Relaxed structures from a DFT study of a neutral Bi atom on As's site in clean GaAs(001)-β2(2×4)

They can include metastable forms and reference structures, such as a clean host or a free molecule. Learned potentials proposed many of the starting structures, and made any amorphous part.

A slab (As87BiGa76H24), relaxed in r2SCAN+rVV10 with the first 56 atoms held:
188
Lattice="15.9741 0 0 0 15.9741 0 0 0 27.5" pbc="T T F"
H 0.833 0 6
H 3.16 0 6
H 7.154 0 6
H 8.82 0 6
H 11.147 0 6
H 15.141 0 6
H 3.16 3.994 6
H 4.827 3.994 6
H 7.154 3.994 6
H 11.147 3.994 6
H 12.814 3.994 6
H 15.141 3.994 6
H 0.833 7.987 6
H 3.16 7.987 6
H 7.154 7.987 6
H 8.82 7.987 6
H 11.147 7.987 6
H 15.141 7.987 6
H 3.16 11.981 6
H 4.827 11.981 6
H 7.154 11.981 6
H 11.147 11.981 6
H 12.814 11.981 6
H 15.141 11.981 6
As 1.997 0 6.994
As 5.99 0 6.994
As 9.984 0 6.994
As 13.977 0 6.994
As 1.997 3.994 6.994
As 5.99 3.994 6.994
As 9.984 3.994 6.994
As 13.977 3.994 6.994
As 1.997 7.987 6.994
As 5.99 7.987 6.994
As 9.984 7.987 6.994
As 13.977 7.987 6.994
As 1.997 11.981 6.994
As 5.99 11.981 6.994
As 9.984 11.981 6.994
As 13.977 11.981 6.994
Ga 1.997 1.997 8.406
Ga 5.99 1.997 8.406
Ga 9.984 1.997 8.406
Ga 13.977 1.997 8.406
Ga 1.997 5.99 8.406
Ga 5.99 5.99 8.406
Ga 9.984 5.99 8.406
Ga 13.977 5.99 8.406
Ga 1.997 9.984 8.406
Ga 5.99 9.984 8.406
Ga 9.984 9.984 8.406
Ga 13.977 9.984 8.406
Ga 1.997 13.977 8.406
Ga 5.99 13.977 8.406
Ga 9.984 13.977 8.406
Ga 13.977 13.977 8.406
As 0.024 2.011 9.815
As 4.008 1.959 9.83
As 8.009 2.016 9.823
As 12.001 1.954 9.825
As 0.021 5.964 9.813
As 4.015 6.032 9.812
As 8.004 5.959 9.811
As 11.999 6.036 9.814
As 4.008 9.942 9.83
As 12.001 9.939 9.825
As 0.023 10.017 9.816
As 8.009 10.021 9.822
As 8.006 13.948 9.813
As 0.019 13.953 9.815
As 4.016 14.02 9.81
As 11.999 14.024 9.815
Ga 0.114 3.984 11.228
Ga 4.035 4.009 11.193
Ga 8.092 3.993 11.242
Ga 12.039 4.003 11.179
Ga 0.058 7.992 11.21
Ga 8.037 7.985 11.201
Ga 0.1 11.988 11.245
Ga 4.04 11.994 11.185
Ga 12.037 11.987 11.178
Ga 0.048 15.966 11.228
Ga 8.051 15.96 11.221
Ga 4.088 7.974 11.286
Ga 12.091 7.978 11.291
Ga 8.103 11.994 11.258
Ga 4.095 15.964 11.28
Ga 12.089 15.97 11.291
As 6.053 3.994 12.594
As 10.077 4.004 12.632
As 14.061 3.988 12.57
As 10.031 7.976 12.638
As 2.079 12.009 12.643
As 6.055 11.981 12.593
As 14.038 11.997 12.594
As 2.074 4.031 12.654
As 2.055 7.951 12.662
As 6.083 7.982 12.682
As 14.089 7.987 12.687
As 10.094 12.007 12.652
As 2.062 15.947 12.654
As 10.051 15.949 12.665
As 6.086 15.971 12.685
As 14.068 15.961 12.709
Ga 2.097 2.014 14.002
Ga 6.066 2.031 14.048
Ga 10.038 2.012 14.025
Ga 14.049 2.045 14.047
Ga 14.169 5.936 14.024
Ga 6.04 5.953 14.049
Ga 2.096 9.997 14
Ga 6.065 10.015 14.044
Ga 10.035 9.998 14.019
Ga 14.054 10.035 14.041
Ga 6.07 13.94 14.048
Ga 9.997 5.975 14.064
Ga 14.049 13.928 14.097
Ga 2.017 13.96 14.121
Ga 10.12 13.96 14.132
Ga 2.01 5.975 14.156
As 0.119 2.041 15.386
As 4.069 2.046 15.447
As 12.017 2.003 15.418
As 0.12 10.042 15.386
As 4.068 10.03 15.443
As 12.018 10.063 15.404
As 8.06 2.052 15.457
As 4.061 5.933 15.47
As 8.016 5.926 15.474
As 8.059 10.045 15.452
As 4.068 13.922 15.457
As 8.068 13.914 15.468
As 0.026 5.958 15.641
As 0.019 13.942 15.586
As 12.116 13.95 15.605
Bi 12.125 5.953 15.708
Ga 4.061 -0.001 16.753
Ga 8.083 -0.001 16.76
Ga 15.826 0.099 16.82
Ga 4.055 7.988 16.757
Ga 8.076 7.994 16.753
Ga 12.303 0.08 16.857
Ga 15.793 8.133 16.857
Ga 15.875 3.849 17.016
Ga 4.117 3.983 16.974
Ga 8.012 3.98 16.989
Ga 12.321 8.281 17.004
Ga 12.225 11.9 16.996
Ga 15.909 11.887 16.981
Ga 4.12 11.972 16.962
Ga 8.019 11.976 16.986
Ga 12.215 3.697 17.172
As 1.975 0.01 18.098
As 10.158 0.019 18.133
As 1.965 8 18.103
As 6.065 7.99 18.097
As 6.067 15.97 18.094
As 10.136 8.043 18.154
As 2.078 3.978 18.412
As 2.088 11.968 18.402
As 10.049 11.969 18.432
As 14.085 0.591 18.461
As 10.017 3.949 18.481
As 6.06 3.977 18.529
As 14.116 8.825 18.542
As 14.079 11.341 18.523
As 6.059 11.965 18.514
As 14.107 3.103 18.601
Ga 9.404 1.827 19.542
Ga 2.671 1.85 19.485
Ga 2.655 6.13 19.455
Ga 9.465 6.141 19.485
Ga 2.669 9.84 19.483
Ga 9.4 9.867 19.536
Ga 2.657 14.115 19.453
Ga 9.455 14.115 19.467
Ga 6.056 6.196 19.744
Ga 6.051 14.173 19.738
Ga 6.052 1.764 19.766
Ga 6.047 9.765 19.762
As 4.109 1.23 21.277
As 7.962 1.195 21.319
As 4.107 6.721 21.252
As 7.99 6.726 21.27
As 4.107 9.228 21.277
As 7.957 9.234 21.321
As 4.106 14.699 21.252
As 7.987 14.667 21.265

A slab (As87BiGa76H24), relaxed in r2SCAN+rVV10 with the first 56 atoms held:
188
Lattice="15.9741 0 0 0 15.9741 0 0 0 27.5" pbc="T T F"
H 0.833 0 6
H 3.16 0 6
H 7.154 0 6
H 8.82 0 6
H 11.147 0 6
H 15.141 0 6
H 3.16 3.994 6
H 4.827 3.994 6
H 7.154 3.994 6
H 11.147 3.994 6
H 12.814 3.994 6
H 15.141 3.994 6
H 0.833 7.987 6
H 3.16 7.987 6
H 7.154 7.987 6
H 8.82 7.987 6
H 11.147 7.987 6
H 15.141 7.987 6
H 3.16 11.981 6
H 4.827 11.981 6
H 7.154 11.981 6
H 11.147 11.981 6
H 12.814 11.981 6
H 15.141 11.981 6
As 1.997 0 6.994
As 5.99 0 6.994
As 9.984 0 6.994
As 13.977 0 6.994
As 1.997 3.994 6.994
As 5.99 3.994 6.994
As 9.984 3.994 6.994
As 13.977 3.994 6.994
As 1.997 7.987 6.994
As 5.99 7.987 6.994
As 9.984 7.987 6.994
As 13.977 7.987 6.994
As 1.997 11.981 6.994
As 5.99 11.981 6.994
As 9.984 11.981 6.994
As 13.977 11.981 6.994
Ga 1.997 1.997 8.406
Ga 5.99 1.997 8.406
Ga 9.984 1.997 8.406
Ga 13.977 1.997 8.406
Ga 1.997 5.99 8.406
Ga 5.99 5.99 8.406
Ga 9.984 5.99 8.406
Ga 13.977 5.99 8.406
Ga 1.997 9.984 8.406
Ga 5.99 9.984 8.406
Ga 9.984 9.984 8.406
Ga 13.977 9.984 8.406
Ga 1.997 13.977 8.406
Ga 5.99 13.977 8.406
Ga 9.984 13.977 8.406
Ga 13.977 13.977 8.406
As 0.019 2.019 9.827
As 4.008 1.956 9.832
As 8.016 2.022 9.835
As 12.001 1.952 9.828
As 7.999 5.943 9.799
As 0.023 5.952 9.806
As 4.015 6.032 9.81
As 12 6.036 9.816
As 4.008 9.944 9.831
As 12.001 9.94 9.824
As 0.021 10.008 9.824
As 8.012 10.011 9.83
As 0.025 13.963 9.805
As 4.016 14.019 9.81
As 7.999 13.96 9.799
As 12 14.022 9.816
Ga 0.099 3.996 11.249
Ga 4.038 4.008 11.19
Ga 12.039 4.001 11.181
Ga 0.059 7.965 11.207
Ga 8.031 7.952 11.193
Ga 0.116 12.001 11.225
Ga 4.038 11.997 11.19
Ga 8.085 12.011 11.233
Ga 12.04 11.984 11.179
Ga 0.047 15.967 11.232
Ga 8.052 15.959 11.224
Ga 8.105 4.003 11.261
Ga 4.091 7.972 11.283
Ga 12.092 7.985 11.291
Ga 4.093 15.96 11.284
Ga 12.091 15.967 11.295
As 6.056 3.991 12.595
As 14.039 4.014 12.601
As 10.024 7.925 12.626
As 2.077 12.012 12.65
As 6.053 11.98 12.594
As 10.07 12.039 12.621
As 14.064 12.022 12.57
As 2.076 4.027 12.65
As 10.097 4.028 12.657
As 2.059 7.956 12.657
As 6.084 7.983 12.682
As 14.092 7.952 12.687
As 2.06 15.94 12.661
As 10.053 15.934 12.669
As 14.069 15.95 12.717
As 6.086 15.97 12.687
Ga 9.869 9.994 13.891
Ga 2.094 2.011 14.002
Ga 10.031 2.009 14.004
Ga 14.047 2.043 14.036
Ga 6.069 5.953 14.045
Ga 2.114 9.998 14.005
Ga 6.04 10.015 14.049
Ga 14.182 10.036 13.956
Ga 6.069 13.938 14.049
Ga 6.066 2.029 14.051
Ga 14.058 5.939 14.117
Ga 2.007 5.976 14.138
Ga 14.055 13.92 14.122
Ga 2.008 13.958 14.14
Ga 10.13 5.974 14.157
Ga 10.133 13.953 14.162
As 0.116 2.047 15.382
As 4.066 2.046 15.446
As 12.005 2.027 15.388
As 0.16 10.034 15.398
Bi 11.983 10.023 15.419
As 8.062 2.053 15.454
As 4.069 5.937 15.459
As 8.066 5.924 15.47
As 4.067 10.034 15.454
As 8.017 10.04 15.459
As 4.07 13.923 15.463
As 8.067 13.915 15.474
As 12.135 5.924 15.644
As 0.012 5.957 15.623
As 0.013 13.94 15.624
As 12.134 13.965 15.655
Ga 4.055 0.002 16.757
Ga 8.08 0.002 16.761
Ga 15.805 0.123 16.836
Ga 4.069 7.986 16.757
Ga 8.091 7.981 16.757
Ga 15.818 8.109 16.849
Ga 12.295 0.133 16.858
Ga 12.211 3.845 16.998
Ga 15.889 3.871 16.999
Ga 4.115 3.989 16.965
Ga 8.015 3.985 16.987
Ga 12.345 7.966 17.011
Ga 15.902 11.862 17.012
Ga 4.129 11.978 16.973
Ga 8.024 11.98 16.991
Ga 12.233 11.983 17.178
As 1.965 0.015 18.103
As 6.065 0.006 18.096
As 10.156 0.006 18.132
As 1.982 8 18.102
As 6.077 7.988 18.099
As 10.152 7.965 18.162
As 2.078 3.981 18.408
As 10.047 3.978 18.434
As 2.094 11.969 18.412
As 14.059 0.706 18.459
As 14.052 3.229 18.518
As 6.056 3.987 18.516
As 14.132 8.682 18.542
As 6.07 11.975 18.529
As 10.03 11.99 18.488
As 14.12 11.23 18.598
Ga 2.674 1.855 19.481
Ga 9.434 1.854 19.494
Ga 2.658 6.129 19.456
Ga 9.428 6.106 19.509
Ga 2.682 9.841 19.485
Ga 9.449 9.828 19.524
Ga 2.659 14.121 19.456
Ga 9.43 14.139 19.515
Ga 6.052 6.195 19.748
Ga 6.052 1.786 19.757
Ga 6.062 9.763 19.764
Ga 6.057 14.193 19.751
As 4.114 1.244 21.275
As 7.981 1.274 21.289
As 4.105 6.716 21.256
As 7.97 6.706 21.299
As 4.12 9.224 21.279
As 7.984 9.215 21.301
As 4.105 14.711 21.256
As 7.974 14.744 21.296

A slab (As87BiGa76H24), relaxed in r2SCAN+rVV10 with the first 56 atoms held:
188
Lattice="15.9741 0 0 0 15.9741 0 0 0 27.5" pbc="T T F"
H 0.833 0 6
H 3.16 0 6
H 7.154 0 6
H 8.82 0 6
H 11.147 0 6
H 15.141 0 6
H 3.16 3.994 6
H 4.827 3.994 6
H 7.154 3.994 6
H 11.147 3.994 6
H 12.814 3.994 6
H 15.141 3.994 6
H 0.833 7.987 6
H 3.16 7.987 6
H 7.154 7.987 6
H 8.82 7.987 6
H 11.147 7.987 6
H 15.141 7.987 6
H 3.16 11.981 6
H 4.827 11.981 6
H 7.154 11.981 6
H 11.147 11.981 6
H 12.814 11.981 6
H 15.141 11.981 6
As 1.997 0 6.994
As 5.99 0 6.994
As 9.984 0 6.994
As 13.977 0 6.994
As 1.997 3.994 6.994
As 5.99 3.994 6.994
As 9.984 3.994 6.994
As 13.977 3.994 6.994
As 1.997 7.987 6.994
As 5.99 7.987 6.994
As 9.984 7.987 6.994
As 13.977 7.987 6.994
As 1.997 11.981 6.994
As 5.99 11.981 6.994
As 9.984 11.981 6.994
As 13.977 11.981 6.994
Ga 1.997 1.997 8.406
Ga 5.99 1.997 8.406
Ga 9.984 1.997 8.406
Ga 13.977 1.997 8.406
Ga 1.997 5.99 8.406
Ga 5.99 5.99 8.406
Ga 9.984 5.99 8.406
Ga 13.977 5.99 8.406
Ga 1.997 9.984 8.406
Ga 5.99 9.984 8.406
Ga 9.984 9.984 8.406
Ga 13.977 9.984 8.406
Ga 1.997 13.977 8.406
Ga 5.99 13.977 8.406
Ga 9.984 13.977 8.406
Ga 13.977 13.977 8.406
As 0.02 2.02 9.827
As 4.009 1.955 9.834
As 8.013 2.022 9.835
As 12.001 1.953 9.827
As 8.015 5.937 9.797
As 0.019 5.966 9.818
As 4.002 6.01 9.796
As 12.001 6.039 9.818
As 12.003 9.938 9.829
As 0.018 10.006 9.828
As 3.994 9.965 9.816
As 8.025 10.032 9.818
As 8.004 13.948 9.814
As 0.02 13.952 9.817
As 4.016 14.021 9.814
As 12 14.024 9.816
Ga 8.181 7.97 11.136
Ga 0.098 3.999 11.248
Ga 4.034 4.001 11.204
Ga 12.04 4.001 11.181
Ga 0.023 7.98 11.235
Ga 3.961 7.973 11.214
Ga 0.098 11.985 11.248
Ga 4.033 12.003 11.204
Ga 12.04 11.987 11.181
Ga 0.05 15.966 11.232
Ga 8.048 15.958 11.226
Ga 8.105 3.999 11.271
Ga 12.115 7.982 11.3
Ga 8.105 12.001 11.27
Ga 4.093 15.96 11.291
Ga 12.09 15.968 11.295
As 6.054 3.945 12.611
As 14.04 4.01 12.602
As 6.054 12.03 12.61
As 14.04 11.999 12.602
As 2.072 4.02 12.659
As 10.097 4.02 12.658
As 2.013 7.955 12.673
Bi 6.092 7.987 12.742
As 10.092 7.954 12.67
As 14.071 7.968 12.727
As 2.072 12.018 12.659
As 10.097 12.017 12.658
As 2.06 15.941 12.668
As 10.05 15.941 12.668
As 6.085 15.971 12.696
As 14.071 15.955 12.714
Ga 2.099 2.008 14.017
Ga 10.032 2.007 14.016
Ga 14.051 2.043 14.041
Ga 2.096 10.006 14.012
Ga 10.033 10.005 14.01
Ga 14.051 10.035 14.045
Ga 6.065 2.004 14.073
Ga 14.052 5.934 14.116
Ga 2.002 5.963 14.149
Ga 10.129 5.963 14.148
Ga 14.053 13.927 14.113
Ga 6.066 13.967 14.073
Ga 6.064 5.787 14.186
Ga 6.063 10.188 14.188
Ga 2.007 13.963 14.153
Ga 10.125 13.962 14.153
As 0.12 2.044 15.394
As 12.011 2.029 15.395
As 0.119 10.036 15.395
As 12.009 10.021 15.396
As 4.065 2.043 15.473
As 8.067 2.053 15.472
As 4.035 5.902 15.525
As 8.097 5.892 15.525
As 4.035 10.067 15.51
As 8.094 10.077 15.509
As 4.062 13.926 15.489
As 8.071 13.916 15.488
As 0.006 5.951 15.63
As 12.125 5.956 15.629
As 0.006 13.942 15.627
As 12.126 13.947 15.628
Ga 4.051 0.001 16.786
Ga 8.082 0.001 16.774
Ga 4.058 7.988 16.777
Ga 8.075 7.988 16.765
Ga 15.811 8.108 16.845
Ga 12.297 0.116 16.861
Ga 15.811 0.121 16.85
Ga 12.296 8.104 16.856
Ga 12.218 3.864 17.001
Ga 15.89 3.868 17.01
Ga 4.092 3.964 17.028
Ga 8.044 3.964 17.036
Ga 12.218 11.858 17.001
Ga 15.889 11.862 17.01
Ga 4.09 11.999 17.028
Ga 8.045 11.999 17.036
As 1.962 0.014 18.135
As 6.069 0.002 18.115
As 10.166 0.014 18.133
As 1.964 8.001 18.125
As 6.07 7.988 18.108
As 10.163 8.001 18.122
As 14.057 0.703 18.462
As 14.051 3.228 18.521
As 2.058 3.969 18.463
As 6.066 3.975 18.544
As 10.08 3.969 18.466
As 14.057 8.691 18.457
As 14.051 11.216 18.521
As 2.056 11.982 18.464
As 6.066 11.978 18.543
As 10.081 11.982 18.466
Ga 2.668 1.847 19.527
Ga 9.467 1.847 19.528
Ga 2.656 6.13 19.478
Ga 9.477 6.13 19.478
Ga 2.674 9.843 19.506
Ga 9.46 9.843 19.506
Ga 2.649 14.126 19.5
Ga 9.484 14.125 19.5
Ga 6.068 1.774 19.784
Ga 6.068 6.192 19.755
Ga 6.068 9.768 19.77
Ga 6.068 14.186 19.768
As 4.131 1.238 21.304
As 8.005 1.238 21.306
As 4.122 6.72 21.265
As 8.013 6.719 21.267
As 4.13 9.226 21.287
As 8.006 9.226 21.289
As 4.123 14.707 21.281
As 8.012 14.706 21.284

A slab (As87BiGa76H24), relaxed in r2SCAN+rVV10 with the first 56 atoms held:
188
Lattice="15.9741 0 0 0 15.9741 0 0 0 27.5" pbc="T T F"
H 0.833 0 6
H 3.16 0 6
H 7.154 0 6
H 8.82 0 6
H 11.147 0 6
H 15.141 0 6
H 3.16 3.994 6
H 4.827 3.994 6
H 7.154 3.994 6
H 11.147 3.994 6
H 12.814 3.994 6
H 15.141 3.994 6
H 0.833 7.987 6
H 3.16 7.987 6
H 7.154 7.987 6
H 8.82 7.987 6
H 11.147 7.987 6
H 15.141 7.987 6
H 3.16 11.981 6
H 4.827 11.981 6
H 7.154 11.981 6
H 11.147 11.981 6
H 12.814 11.981 6
H 15.141 11.981 6
As 1.997 0 6.994
As 5.99 0 6.994
As 9.984 0 6.994
As 13.977 0 6.994
As 1.997 3.994 6.994
As 5.99 3.994 6.994
As 9.984 3.994 6.994
As 13.977 3.994 6.994
As 1.997 7.987 6.994
As 5.99 7.987 6.994
As 9.984 7.987 6.994
As 13.977 7.987 6.994
As 1.997 11.981 6.994
As 5.99 11.981 6.994
As 9.984 11.981 6.994
As 13.977 11.981 6.994
Ga 1.997 1.997 8.406
Ga 5.99 1.997 8.406
Ga 9.984 1.997 8.406
Ga 13.977 1.997 8.406
Ga 1.997 5.99 8.406
Ga 5.99 5.99 8.406
Ga 9.984 5.99 8.406
Ga 13.977 5.99 8.406
Ga 1.997 9.984 8.406
Ga 5.99 9.984 8.406
Ga 9.984 9.984 8.406
Ga 13.977 9.984 8.406
Ga 1.997 13.977 8.406
Ga 5.99 13.977 8.406
Ga 9.984 13.977 8.406
Ga 13.977 13.977 8.406
As 0.02 2.02 9.827
As 4.008 1.956 9.833
As 8.015 2.025 9.836
As 12.001 1.954 9.829
As 7.99 5.932 9.792
As 0.021 5.967 9.818
As 4.015 6.035 9.814
As 12.013 6.018 9.802
As 4.007 9.94 9.834
As 0.021 10.004 9.828
As 7.999 10.037 9.813
As 12.014 9.958 9.812
As 8.004 13.95 9.813
As 0.02 13.951 9.816
As 4.016 14.02 9.813
As 12 14.024 9.817
Ga 7.91 7.971 11.128
Ga 0.101 4 11.249
Ga 4.036 4.009 11.192
Ga 12.043 3.996 11.195
Ga 0.076 7.979 11.238
Ga 12.23 7.982 11.215
Ga 0.102 11.984 11.247
Ga 4.037 11.994 11.19
Ga 12.045 11.994 11.191
Ga 0.049 15.966 11.231
Ga 8.05 15.96 11.225
Ga 8.102 4.001 11.275
Ga 4.065 7.973 11.295
Ga 8.098 12.002 11.269
Ga 4.093 15.96 11.288
Ga 12.091 15.969 11.295
As 6.051 3.988 12.603
As 14.044 4.008 12.607
As 6.051 11.985 12.603
As 14.045 12.002 12.604
As 2.076 4.025 12.656
As 10.097 3.986 12.672
Bi 10.044 7.945 12.7
As 2.059 7.953 12.68
As 6.044 7.984 12.695
As 14.119 7.967 12.726
As 2.077 12.012 12.653
As 10.095 12.069 12.659
As 2.06 15.941 12.664
As 10.052 15.943 12.668
As 6.086 15.971 12.692
As 14.071 15.955 12.715
Ga 2.097 2.01 14.009
Ga 10.036 1.986 14.024
Ga 14.05 2.04 14.046
Ga 2.097 10.002 14.014
Ga 14.052 10.038 14.043
Ga 6.068 2.026 14.062
Ga 6.069 5.945 14.055
Ga 14.056 5.93 14.12
Ga 6.065 10.024 14.056
Ga 10.025 10.16 14.126
Ga 6.07 13.943 14.061
Ga 14.052 13.928 14.117
Ga 2.009 13.958 14.143
Ga 2.007 5.966 14.153
Ga 10.129 13.988 14.16
Ga 10.142 5.815 14.29
As 0.12 2.042 15.392
As 12.016 2.03 15.408
As 0.119 10.035 15.395
As 12.035 10.049 15.436
As 4.068 2.044 15.458
As 8.061 2.053 15.47
As 4.07 5.932 15.475
As 8.042 5.896 15.52
As 4.069 10.036 15.459
As 8.032 10.074 15.506
As 4.067 13.924 15.472
As 8.066 13.917 15.485
As 0.009 5.947 15.634
As 0.012 13.936 15.622
As 12.13 13.947 15.638
As 12.166 5.927 15.69
Ga 4.056 0 16.77
Ga 8.072 0.001 16.773
Ga 15.814 0.113 16.841
Ga 4.058 7.988 16.765
Ga 8.083 7.988 16.765
Ga 15.811 8.108 16.847
Ga 12.304 0.113 16.867
Ga 12.297 8.109 16.875
Ga 12.243 3.839 17.047
Ga 15.892 3.86 17.015
Ga 4.118 3.984 16.983
Ga 7.991 3.966 17.028
Ga 12.248 11.872 17.041
Ga 15.898 11.86 17.012
Ga 4.121 11.978 16.982
Ga 7.994 11.997 17.029
As 1.969 0.013 18.116
As 6.061 0.001 18.114
As 10.161 0.013 18.129
As 1.97 8.001 18.113
As 6.068 7.988 18.103
As 10.161 8.001 18.128
As 2.082 3.979 18.423
As 10.053 3.972 18.44
As 2.086 11.97 18.422
As 10.057 11.975 18.438
As 14.071 0.673 18.469
As 14.067 8.697 18.47
As 14.077 3.194 18.552
As 6.045 3.971 18.557
As 14.083 11.225 18.556
As 6.048 11.982 18.556
Ga 9.444 1.849 19.512
Ga 2.674 1.852 19.5
Ga 2.66 6.13 19.466
Ga 9.467 6.125 19.475
Ga 2.68 9.841 19.494
Ga 9.448 9.847 19.504
Ga 2.656 14.119 19.473
Ga 9.464 14.12 19.484
Ga 6.047 1.769 19.789
Ga 6.059 6.196 19.754
Ga 6.059 9.763 19.77
Ga 6.047 14.19 19.772
As 4.105 1.237 21.301
As 7.992 1.236 21.299
As 4.112 6.719 21.264
As 8.006 6.718 21.265
As 4.12 9.225 21.287
As 7.998 9.225 21.288
As 4.099 14.707 21.279
As 8 14.704 21.276

A slab (As87BiGa76H24), relaxed in r2SCAN+rVV10 with the first 56 atoms held:
188
Lattice="15.9741 0 0 0 15.9741 0 0 0 27.5" pbc="T T F"
H 0.833 0 6
H 3.16 0 6
H 7.154 0 6
H 8.82 0 6
H 11.147 0 6
H 15.141 0 6
H 3.16 3.994 6
H 4.827 3.994 6
H 7.154 3.994 6
H 11.147 3.994 6
H 12.814 3.994 6
H 15.141 3.994 6
H 0.833 7.987 6
H 3.16 7.987 6
H 7.154 7.987 6
H 8.82 7.987 6
H 11.147 7.987 6
H 15.141 7.987 6
H 3.16 11.981 6
H 4.827 11.981 6
H 7.154 11.981 6
H 11.147 11.981 6
H 12.814 11.981 6
H 15.141 11.981 6
As 1.997 0 6.994
As 5.99 0 6.994
As 9.984 0 6.994
As 13.977 0 6.994
As 1.997 3.994 6.994
As 5.99 3.994 6.994
As 9.984 3.994 6.994
As 13.977 3.994 6.994
As 1.997 7.987 6.994
As 5.99 7.987 6.994
As 9.984 7.987 6.994
As 13.977 7.987 6.994
As 1.997 11.981 6.994
As 5.99 11.981 6.994
As 9.984 11.981 6.994
As 13.977 11.981 6.994
Ga 1.997 1.997 8.406
Ga 5.99 1.997 8.406
Ga 9.984 1.997 8.406
Ga 13.977 1.997 8.406
Ga 1.997 5.99 8.406
Ga 5.99 5.99 8.406
Ga 9.984 5.99 8.406
Ga 13.977 5.99 8.406
Ga 1.997 9.984 8.406
Ga 5.99 9.984 8.406
Ga 9.984 9.984 8.406
Ga 13.977 9.984 8.406
Ga 1.997 13.977 8.406
Ga 5.99 13.977 8.406
Ga 9.984 13.977 8.406
Ga 13.977 13.977 8.406
As 3.993 1.93 9.812
As 0.019 2.023 9.828
As 8.028 2.005 9.819
As 12.003 1.956 9.828
As 0.02 5.961 9.818
As 8.018 5.98 9.798
As 12.001 6.033 9.818
As 4.001 6.061 9.792
As 4.009 9.945 9.835
As 12.001 9.94 9.827
As 0.02 10.008 9.827
As 8.013 10.012 9.836
As 8.004 13.946 9.815
As 0.02 13.951 9.817
As 4.016 14.018 9.815
As 12 14.023 9.816
Ga 3.891 4.009 11.095
Ga 8.251 4.007 11.177
Ga 12.068 4 11.189
Ga 0.048 7.978 11.229
Ga 8.053 7.977 11.235
Ga 4.04 11.996 11.197
Ga 12.039 11.988 11.183
Ga 0.048 15.967 11.229
Ga 8.054 15.953 11.234
Ga 0.075 3.997 11.257
Ga 4.09 7.981 11.3
Ga 12.093 7.98 11.293
Ga 0.101 11.985 11.25
Ga 8.1 11.994 11.263
Ga 4.089 15.954 11.3
Ga 12.093 15.969 11.293
Bi 6.049 3.989 12.615
As 14.042 4.011 12.617
As 6.054 11.979 12.607
As 14.041 11.999 12.601
As 2.035 4.026 12.662
As 10.145 4.025 12.668
As 2.056 7.96 12.669
As 6.086 8.028 12.704
As 10.055 7.959 12.669
As 14.072 7.969 12.714
As 2.077 12.014 12.657
As 10.093 12.013 12.656
As 2.056 15.938 12.669
As 6.085 15.924 12.704
As 10.055 15.937 12.67
As 14.072 15.955 12.714
Ga 2.102 2.005 14.012
Ga 10.033 2.004 14.014
Ga 14.053 2.039 14.047
Ga 2.1 10.003 14.016
Ga 10.033 10.003 14.015
Ga 14.052 10.032 14.04
Ga 14.054 5.944 14.118
Ga 2.008 5.981 14.149
Ga 6.066 10.039 14.072
Ga 6.066 13.915 14.072
Ga 14.053 13.925 14.112
Ga 6.066 1.877 14.187
Ga 10.128 5.982 14.151
Ga 6.066 6.099 14.183
Ga 2.007 13.956 14.152
Ga 10.127 13.956 14.152
As 0.124 2.044 15.395
As 12.011 2.028 15.398
As 0.12 10.035 15.393
As 12.012 10.02 15.394
As 4.039 2.014 15.511
As 8.093 2.025 15.509
As 4.038 5.966 15.526
As 8.096 5.955 15.524
As 4.064 10.035 15.472
As 8.068 10.045 15.471
As 4.062 13.92 15.488
As 8.072 13.91 15.486
As 0.01 5.958 15.629
As 12.126 5.963 15.631
As 0.007 13.941 15.626
As 12.127 13.945 15.627
Ga 15.809 0.119 16.848
Ga 4.027 8.011 16.817
Ga 8.107 8.01 16.804
Ga 15.809 8.112 16.848
Ga 4.026 15.95 16.818
Ga 8.108 15.951 16.805
Ga 12.302 0.114 16.86
Ga 12.301 8.108 16.859
Ga 12.217 3.869 16.999
Ga 15.894 3.872 17.006
Ga 4.12 3.987 16.998
Ga 8.017 3.987 17.006
Ga 12.218 11.856 17
Ga 15.892 11.86 17.009
Ga 4.115 11.974 16.995
Ga 8.022 11.974 17.002
As 6.07 7.995 18.113
As 6.07 15.969 18.112
As 1.94 8.014 18.162
As 10.189 8.014 18.158
As 1.939 15.972 18.163
As 10.191 15.972 18.159
As 2.079 3.98 18.435
As 10.061 3.98 18.437
As 2.078 11.968 18.436
As 10.061 11.967 18.438
As 14.06 0.708 18.461
As 14.053 3.233 18.517
As 6.067 3.983 18.542
As 14.059 8.695 18.46
As 14.052 11.22 18.521
As 6.067 11.97 18.538
Ga 2.674 1.851 19.511
Ga 9.462 1.852 19.512
Ga 2.657 6.131 19.483
Ga 9.479 6.131 19.483
Ga 2.669 9.851 19.528
Ga 9.468 9.851 19.528
Ga 2.65 14.107 19.502
Ga 9.485 14.107 19.501
Ga 6.069 1.771 19.774
Ga 6.069 6.202 19.758
Ga 6.069 9.766 19.78
Ga 6.07 14.181 19.763
As 4.131 1.236 21.293
As 8.008 1.237 21.295
As 4.123 6.72 21.271
As 8.015 6.72 21.273
As 4.132 9.228 21.3
As 8.006 9.228 21.301
As 4.126 14.704 21.278
As 8.013 14.703 21.28
